Within r²SCAN and r²SCAN+rVV10, CrCu2S4 (#121) is found to have a highest LO frequency of the IR-active modes of 487 cm^-1.

Within r²SCAN and r²SCAN+rVV10, AsP5 (Cm) is found to have a highest LO frequency of the IR-active modes of 479 cm^-1.

Within DFT (r2SCAN), Y2ScInS6 (R3) is found to have a highest LO frequency of the IR-active modes of 363 cm^-1.

Within DFT (r2SCAN), calcium ferrite-type magnesium aluminate (#62) is found to have a highest LO frequency of the IR-active modes of 901 cm^-1.

ScCuSrS3 (#63) was studied in DFT (r2SCAN), where its highest LO frequency of the IR-active modes equals 345 cm^-1.

Within DFT (r2SCAN), HP-clinoenstatite magnesium metasilicate is found to have a highest LO frequency of the IR-active modes of 1139 cm^-1.

Mg5Se4S (Immm) was studied in DFT (r2SCAN), where its highest LO frequency of the IR-active modes equals 348 cm^-1.

Within DFT (r2SCAN), Sm4O4Se3 (#38) is found to have a highest LO frequency of the IR-active modes of 533 cm^-1.

HfTi3O8 (P-1) was studied in DFT (r2SCAN), where its highest LO frequency of the IR-active modes equals 842 cm^-1.

Within DFT (r2SCAN), LiSiB6 (Cmce) is found to have a highest LO frequency of the IR-active modes of 955 cm^-1.

ZnCdTe2 (#115) was studied in r²SCAN and r²SCAN+rVV10, where its highest LO frequency of the IR-active modes equals 191 cm^-1.

Within DFT (r2SCAN), antiperovskite Ca3SbN is found to have a highest LO frequency of the IR-active modes of 428 cm^-1.

Within r²SCAN and r²SCAN+rVV10, tungsten diselenide (#187) is found to have a highest LO frequency of the IR-active modes of 311 cm^-1.

Within DFT (r2SCAN), MgCaLiSiN3 (#12) is found to have a highest LO frequency of the IR-active modes of 983 cm^-1.

Bi2MgCa2 (#36) was studied in r²SCAN and r²SCAN+rVV10, where its highest LO frequency of the IR-active modes equals 263 cm^-1.

VSrTeO6 (#149) was studied in r²SCAN and HSE06, where its highest LO frequency of the IR-active modes equals 729 cm^-1.

Au2BaSiSe3S (#1) was studied in r²SCAN and r²SCAN+rVV10, where its highest LO frequency of the IR-active modes equals 498 cm^-1.

AlNiSm3S7 (#173) was studied in r²SCAN and HSE06, where its highest LO frequency of the IR-active modes equals 498 cm^-1.

RBBF (#155) was studied in DFT (r2SCAN), where its highest LO frequency of the IR-active modes equals 1397 cm^-1.

C8H8Cl2CoN4 (#98) was studied in r²SCAN+rVV10 and HSE06, where its highest LO frequency of the IR-active modes equals 3224 cm^-1.

Within DFT (r2SCAN), double perovskite UZnSr2O6 is found to have a highest LO frequency of the IR-active modes of 674 cm^-1.

Within r²SCAN and r²SCAN+rVV10, ZrCu4Te4 (#121) is found to have a highest LO frequency of the IR-active modes of 257 cm^-1.

Within r²SCAN and r²SCAN+rVV10, AuLaBaSeS2 (#63) is found to have a highest LO frequency of the IR-active modes of 264 cm^-1.

ZnBa2Sb2 (#72) was studied in r²SCAN and r²SCAN+rVV10, where its highest LO frequency of the IR-active modes equals 166 cm^-1.